When the (0001) facet of trigonal Hf$_{2}$Sn$_{2}$N (P-3m1) is calculated with r2SCAN, the γ$_{surf}$ is 0.1 J m-2.

When BaPdH (Cmcm) is calculated with r2SCAN, the crystallographic density D$_{x}$ is 5.77 g cm⁻³, the atomization energy per atom is 3.26 eV atom⁻¹ and the DOS(E$_{F}$) is 0.145 per eV per atom.

We ran r²SCAN on Nb-doped MoSe$_{2}$ (10^19.6 cm⁻³) grown at 440 °C with an anion share of 0 and found that its log10 of the p-type carrier density in 1/cm³ is 19.25, its acceptor energy level is 0.0840 eV, its decimal logarithm of the solubility in atoms per cubic centimetre is 19.72 and its supersaturation in energy terms is -0.0645 eV.

When orthorhombic BaSrAgGe$_{2}$ (Cmcm) is calculated with PBE, the ΔE$_{f}$ is -0.5 eV atom⁻¹.

When tetragonal GeNbS (P4/nmm) is calculated with r²SCAN+rVV10, the ΔE$_{f}$ is -0.7 eV atom⁻¹.

We ran the study of a defect in HSE06 (on r²SCAN's structures) on a F$_{\mathrm{O}}$ center in monoclinic K$_{4}$SiO$_{4}$ (tetrapotassium orthosilicate) (C2/c) and found that its donor ionization energy (HSE06) is 0.50 eV, its HSE06 acceptor ionisation energy of the defect, measured from the top of the valence band is 4.09 eV and its deepest defect energy level above the VBM or below the CBM, whichever is closer (DFT-HSE06) is 0.50 eV.

We ran PBEsol on Si: silicon with 4 O added and 1 Si removed, structure 6a5213 and found that its energy relative to the initial configuration is 0.95 eV.

We ran r2SCAN on a H$_{\mathrm{i}}$ center in tetragonal UAl$_{4}$ (uranium tetraaluminide) (I4/mmm) and found that its binding energy for single-H insertion is -0.18 eV, its ΔV on adding one H atom is 1.9 Å^3 and its difference in total cell magnetic moment (with minus without one interstitial H atom) is 0.12 μB.

We ran HSE06, with the vacuum from r²SCAN+rVV10 on the (0001) surface of Na3Ag3Bi2 (R-3m) and found that its E$_{vac}$ − E$_{VBM}$ (HSE06) is 3.66 eV and its electron affinity χ calculated with HSE06 is 3.19 eV.

We ran r²SCAN+rVV10 on BaLa4Pt4Au (Cmcm) and found that its total magnetic moment per atom is 0.0 μB/atom.

When the (0001) facet of trigonal ZrNi$_{2}$P$_{2}$ (P-3m1) is calculated with learned potential, on a structure that it relaxed and DFT didn't, the E$_{ads}$(H) (MLIP relaxation and energy) is 0.19 eV, the MLIP adsorption energy of OH (MLIP-relaxed structure) is 0.57 eV and the difference in adsorption energies (H minus OH) from geometry optimisation with a machine-learned force field is -0.39 eV.

We ran r²SCAN+rVV10 on PbSi2O5 (Pmn21) and found that its crystallographic density D$_{x}$ is 4.99 g cm⁻³ and its atomization energy per atom is 5.98 eV atom⁻¹.